{"compound": "dissociation of adsorbed SiH3CH3 into adsorbed CH3 and SiH3 on Si-terminated Mo3Si(110) with 17.7 preadsorbed F atoms per nm²", "system": "1.35 nm² cell", "method": "optB88-vdW//rev-vdW-DF2", "remark": "the same calculation in rev-vdW-DF2 missed its lab check on clean surfaces' barriers; the surface itself rearranges; the layer rearranges into a higher form than its reference, and a lower one may exist; only an estimate, as no saddle converged", "activation barrier from the adsorbed reactant [eV]": 3.89, "reverse activation barrier from the separately adsorbed products [eV]": 1.22, "energy of the transition state relative to the gas-phase reactant [eV]": 3.52}
{"compound": "NiCp(NO) adsorbed on Ni-terminated δ-Ni2Si(100) (axes b < a < c) precovered with 22.9 Ni per nm²", "system": "1.05 nm² cell", "method": "optB88-vdW//rev-vdW-DF2", "remark": "the same calculation in rev-vdW-DF2 missed its lab check on clean surfaces; an adsorbate's ring lies on the surface, and has nearly left its metal", "change in adsorption energy from the clean surface (positive if weaker) [eV]": -0.86}
{"compound": "elementary step *CH3CCHC(CH2)O → *CH2CCHC(CH2)O + *H on the Ni/Si-terminated (010) facet of NiSi in the cell setting with b < a < c", "method": "RPBE//rev-vdW-DF2", "remark": "not checked against measurements", "reaction energy (each species adsorbed separately) [eV]": 0.27}
{"compound": "reaction Pt(CH3)2(cod)* + O* → Pt(cyclo[CH2CH2CHCHCH2CHCHCH])(CH3)2* + OH* on Pt(111)", "system": "cod: 1,5-cyclooctadiene", "method": "rev-vdW-DF2", "remark": "this method missed its lab check", "activation barrier from the separately adsorbed reactants [eV]": 1.05}